Calculated properties

With harmonic transition-state theory on rev-vdW-DF2, we obtain for the step Cu(CH3NC(CH3)NCH2)* → Cu* + CH3NC(CH3)NCH2* on the Al-terminated θ-CuAl2(001) surface (remark: this method missed its lab check on barriers; the surface itself rearranges; no saddle, as the path falls straight to the products) a log10 kb (s⁻¹ per site, unit coverages) at 300 °C of 8.2.

Calculations on the reaction WCl5* + Si* → WCl4* + SiCl* on the W(110) surface with harmonic transition-state theory on r2SCAN+rVV10//rev-vdW-DF2 (remark: the same calculation in rev-vdW-DF2 missed its lab check on barriers; only an estimate, as no saddle converged) yield a log10 kb (s⁻¹ per site, unit coverages) at 300 °C of 3.2.

Calculations on the reaction H2O* + F* → HF* + OH* on the Rh(111) surface with harmonic transition-state theory on optB88-vdW//rev-vdW-DF2 (remark: the same calculation in rev-vdW-DF2 missed its lab check on barriers) yield a log10 kb (s⁻¹ per site, unit coverages) at 300 °C of 12.5.

With harmonic transition-state theory on RPBE//rev-vdW-DF2, we obtain for the reaction Al(CH3CH(CH3)O)(C2H5)2* → Al(CH3CH(CH3)O)(C2H5)* + C2H5* on Al-terminated Al3Ti(110) (remark: no saddle, as the path falls straight to the products; a reactant or product has no intact minimum) a log10 kb (s⁻¹ per site, unit coverages) at 300 °C of 7.7.

Calculations on CH2CH* ⟶ CH2C* + H* at the Si-terminated (011) facet of PtSi (lattice constants b < a < c) with harmonic transition-state theory on optB88-vdW//rev-vdW-DF2 (remark: the same calculation in rev-vdW-DF2 missed its lab check on barriers; the surface itself rearranges) yield a log10 kb (s⁻¹ per site, unit coverages) at 300 °C of 3.0.

Calculations on the elementary step HI(ads) + F(ads) → HF(ads) + I(ads) on Ru(0001) with harmonic transition-state theory on r2SCAN+rVV10//rev-vdW-DF2 (remark: the same calculation in rev-vdW-DF2 missed its lab check on barriers) yield a log10 kb (s⁻¹ per site, unit coverages) at 300 °C of -1.3.

With harmonic transition-state theory on rev-vdW-DF2, we obtain for Mo(CH3)F5(ads) → MoF5(ads) + CH3(ads) on Mo(110) (remark: this method missed its lab check on barriers; no saddle, as the path falls straight to the products; a reactant or product has no intact minimum; further bonds break past the saddle) a log10 kb (s⁻¹ per site, unit coverages) at 300 °C of -1.4.

Calculations on the reaction AlH2* + CuCl* → AlH2Cl* + Cu* on Cu(111) with harmonic transition-state theory on optB88-vdW//rev-vdW-DF2 (remark: the same calculation in rev-vdW-DF2 missed its lab check on barriers; the saddle is only one stage's, and another may be higher; DFT didn't follow the whole path) yield a log10 kb (s⁻¹ per site, unit coverages) at 300 °C of 10.1.

With harmonic transition-state theory on rev-vdW-DF2, we obtain for the reaction PF* → F* + P* on Si-terminated tetragonal MoSi2(112) (remark: this method missed its lab check on barriers; the surface itself rearranges) a log10 kb (s⁻¹ per site, unit coverages) at 300 °C of -6.3.

Calculations on the reaction AlH2(Cp)* → AlH2* + (Cp)* on Al-terminated γ-TiAl(110) with harmonic transition-state theory on rev-vdW-DF2 (remark: this method missed its lab check on barriers) yield a log10 kb (s⁻¹ per site, unit coverages) at 300 °C of 9.9 and a log10 of the reactive sticking coefficient at 300 °C of 0.0.

Calculations on the reaction Al(CH3CH(CH2)CH3)2(acac)* → Al(CH3CH(CH2)CH3)2* + acac* on Al/Sc-terminated Al3Sc(111) (acac: acetylacetonate) with harmonic transition-state theory on RPBE//rev-vdW-DF2 (remark: DFT didn't follow the whole path) yield a log10 kb (s⁻¹ per site, unit coverages) at 300 °C of 2.2 and a log10 of the reactive sticking coefficient at 300 °C of -18.6.

Calculations on SiCl3N(C(CH3)(NCH(CH3)2))(CH(CH3)2)* decomposition to SiCl3* and iPr-amd* on CoSi(100) with Co/Si termination (iPr-amd: N,N'-diisopropylacetamidinate) with harmonic transition-state theory on r2SCAN+rVV10//rev-vdW-DF2 (remark: the same calculation in rev-vdW-DF2 missed its lab check on barriers; only an estimate, as no saddle converged; the slab's lower magnetic state isn't used; further bonds break past the saddle) yield a log10 kb (s⁻¹ per site, unit coverages) at 300 °C of -12.8 and a log10 of the reactive sticking coefficient at 300 °C of -4.4.

Calculations on CH2CC* → CHCC* + H* on the Si-terminated TaSi2(10-12) surface with harmonic transition-state theory on rev-vdW-DF2 (remark: this method missed its lab check on barriers; the surface itself rearranges) yield a log10 kb (s⁻¹ per site, unit coverages) at 300 °C of 4.9.

Calculations on the reaction BC* → B* + C* on Si-terminated C54-TiSi2(111) with harmonic transition-state theory on rev-vdW-DF2 (remark: this method missed its lab check on barriers; the surface itself rearranges; the saddle has no imaginary mode on a rigid slab) yield a log10 kb (s⁻¹ per site, unit coverages) at 300 °C of 2.2.

Calculations on the conversion of the adsorbed aluminum complex Al(acac)(CH3)2 to Al(CH3)2* and acac* on IrAl(110) terminated by a plane of aluminum and iridium atoms (acac: acetylacetonate) with harmonic transition-state theory on optB88-vdW//rev-vdW-DF2 (remark: the same calculation in rev-vdW-DF2 missed its lab check on barriers; the saddle has no imaginary mode on a rigid slab; the barrier may be far too high, as the path may not begin at the reactant's lowest pose; DFT didn't follow the whole path) yield a log10 kb (s⁻¹ per site, unit coverages) at 300 °C of 6.4 and a log10 of the reactive sticking coefficient at 300 °C of -4.3.

Calculations on the reaction MoH(NH3)Cp2* → MoHCp2* + NH3* on Mo/N-terminated β-Mo2N(001) with harmonic transition-state theory on optB88-vdW//rev-vdW-DF2 (remark: the same calculation in rev-vdW-DF2 missed its lab check on barriers; the program warned about an electronic state) yield a log10 kb (s⁻¹ per site, unit coverages) at 300 °C of 2.8.

Calculations on the reaction Al(CH3CH(CH2)CH3)2(EtCp)* → Al(CH3CH(CH2)CH3)2* + (EtCp)* on Al/Co-terminated CoAl(110) with harmonic transition-state theory on r2SCAN+rVV10//rev-vdW-DF2 (remark: the same calculation in rev-vdW-DF2 missed its lab check on barriers; the slab's lower magnetic state isn't used) yield a log10 kb (s⁻¹ per site, unit coverages) at 300 °C of 5.1 and a log10 of the reactive sticking coefficient at 300 °C of 0.0.

With harmonic transition-state theory on r2SCAN+rVV10//rev-vdW-DF2, we obtain for SiH2SiH2(ads) → 2 SiH2(ads) on IrSi(011) (Si termination, cell axes b < a < c) (remark: the same calculation in rev-vdW-DF2 missed its lab check on barriers) a log10 kb (s⁻¹ per site, unit coverages) at 300 °C of -0.2.

Calculations on the reaction SiHI2* → SiI2* + H* on Ni/Si-terminated NiSi(111) with harmonic transition-state theory on r2SCAN+rVV10//rev-vdW-DF2 (remark: the same calculation in rev-vdW-DF2 missed its lab check on barriers; the surface itself rearranges; a bond is so stretched that an adsorbate may be little more than its pieces; no saddle, as the path falls straight to the products) yield a log10 kb (s⁻¹ per site, unit coverages) at 300 °C of 4.5.

With harmonic transition-state theory on RPBE//rev-vdW-DF2, we obtain for the bond-breaking step CO2* → CO* + O* on oxygen-precovered iridium (111), 5.8 O nm⁻² (1.03 nm² cell) (remark: the barrier may be too high, as the path starts above the reactants' lowest state) a log10 kb (s⁻¹ per site, unit coverages) at 300 °C of 3.0 and a log10 of the reactive sticking probability at 300 °C, assuming no blocking by the layer of -16.3.

Calculations on loss of one Cl atom from adsorbed SiClI3 to the surface, forming SiI3* and Cl*, on Si-terminated WSi2(112) in the tetragonal phase with harmonic transition-state theory on rev-vdW-DF2 (remark: this method missed its lab check on barriers) yield a log10 kb (s⁻¹ per site, unit coverages) at 300 °C of -0.8 and a log10 of the reactive sticking coefficient at 300 °C of 0.0.

Calculations on Cl2* ⟶ 2 Cl* on CoSi2(111) with Si termination with harmonic transition-state theory on rev-vdW-DF2 (remark: this method missed its lab check on barriers; no saddle, as the path falls straight to the products; a reactant or product has no intact minimum) yield a log10 kb (s⁻¹ per site, unit coverages) at 300 °C of -14.2.

Calculations on the reaction Nb(Cp)* + H* → Nb* + CpH* on Si-terminated NbSi2(10-12) with harmonic transition-state theory on rev-vdW-DF2 (remark: this method missed its lab check on barriers; the surface itself rearranges; the saddle has no imaginary mode on a rigid slab; the saddle is only one stage's, and another may be higher; the barrier may be too low, as DFT didn't follow the whole path; DFT didn't follow the whole path) yield a log10 kb (s⁻¹ per site, unit coverages) at 300 °C of -0.7.